r2SCAN gives SnTiBr6 (Fm-3m, no. 225) a strong optical absorption onset E_onset at 10 μm⁻¹ of 2.081 eV, a R at 589 nm of 34.51 %, a real part of the complex refractive index at 589 nm of 3.768, an absorption index k at 589 nm of 0.527, a real part of the complex refractive index at 193 nm of 1.263 and an absorption index k at 193 nm of 0.435.